When a (110) slab of Ni₃In₄ (space group C2/m) (11.6-Å-thick slab) is calculated with MACE-MPA-0 (machine-learned potential), the surface energy σ is 1.0 J m⁻².

We ran BEEF-vdW on the point defect Ni_Pd (site 2 of 3) in Ba₂Pd₄SnSb₃ (space group C222) (site fraction 1/12) (remark: doubtful: it includes the strain energy of another functional's geometry) and found that its substitution energy is 0.6 eV.

We ran DFT-HSE06 on a (100) slab of SrAuCuSi₂ (space group I4̄m2) (6.4-Å-thick slab) and found that its vacuum work function is 3.8 eV.

We ran r2SCAN+rVV10 on the point defect Cr_Al in double perovskite strontium aluminum niobate (site fraction 1/4) and found that its substitution energy is 2.2 eV.

When the point defect V_Pt⁰ (9-fold site) in YPt₃P (space group Pm) (30-atom supercell) is calculated with r2SCAN+SOC, the average DOS within approximately ±0.4 eV of the Fermi level is 0.465 states/eV per atom.

When CuGaTe2 (I-42d) is measured, the band gap is 1.23 eV (chalcopyrite). We ran DFT (LDA) on chalcopyrite copper gallium telluride (space group I4̄2d) and found that its calculated widest DOS gap near the Fermi level EF is 0.209 eV and its calculated energy gap between occupied and unoccupied states is 0.209 eV.

We ran DFT-r2SCAN on a (010) slab of Y₆ZnSe₅ (space group C2/m) (12.1-Å-thick slab) and found that its average DOS within approximately ±0.2 eV of the Fermi level is 0.432 states/eV per atom.

We ran DFT-PBEsol on the point defect S_O in SrBi₂O₆ (space group P3̄1m) (site fraction 1/18) and found that its substitution energy is 2.0 eV.

When the point defect V_O⁰ (site 2 of 2) in silver antimonate (AgSbO₃) (space group C2/m) (relative to the pure elements, supercell of 30 atoms) is calculated with DFT-HSE06 (remark: doubtful: it includes the strain energy of another functional's geometry), the formation enthalpy is 3.2 eV.

We ran DFT-PBEsol on the point defect Zn_Ge in ScAlGe (space group I4/mmm) (site fraction 1/10) and found that its average DOS within approximately ±0.4 eV of the Fermi level is 0.399 states/eV per atom.

We ran DFT-PBEsol on a (001) slab of Ni₈InSn₂ (space group Immm) (10.9-Å-thick slab) and found that its vacuum work function is 4.7 eV.

When the point defect Vac_O⁰ in AgCu₃V₄O₁₂ (space group Im3̄) (40-atom supercell) is calculated with DFT-HSE06 (remark: doubtful: the cells may be in different spin or electronic states, so their differences needn't come from the stated change), the average DOS within approximately ±0.4 eV of the Fermi level is 0.006 states/eV per atom.

We ran rVV10 on the point defect Bi_S in ZrSSe (space group P6₃mc) (site fraction 1/8) and found that its substitution energy is 3.3 eV.

We ran r2SCAN+rVV10 on the point defect Ag_In in YCo₂In (space group Pmma) (site fraction 1/8) (remark: doubtful: it includes the strain energy of another functional's geometry) and found that its substitution energy is 0.3 eV.

When a (110) slab of CoCu₂Al₂ (space group I4mm) (4.2-Å-thick slab) is calculated with HISS, the average DOS within approximately ±0.2 eV of the Fermi level is 0.244 states/eV per atom, the spin polarisation near the Fermi level is 4.64 % and the maximum spin magnetic moment on a single atom is 1.877 μB.

When Ca₄ZnAl (space group P4/mmm) is calculated with DFT-PBEsol, the volume is 29 Å3/atom.